At the DFT (r2SCAN) level, an In atom (bonded to 6 O; 3.48 Å from the defect) at an O vacancy (charge +2; the missing O was bonded to 1 In, 1 Ga and 1 Zn; nearest metals Ga at 2.1 Å, In at 2.5 Å, Zn at 2.5 Å, In at 3.3 Å and Ga at 3.4 Å) in amorphous InGaZnO4 of low density (4.75 g/cm³) (remark: not checked against measurements; a learned potential made the glass; without the cell's charged background, about 0.2 eV higher per unit of positive charge; with the core hole its sign may differ) shows an In 1s binding energy shift in the initial-state approximation, relative to the In mean in the pristine film of -0.10 eV and an initial-state In 1s core-level shift (CLS) from the same atom's binding energy in the pristine structure of 0.11 eV.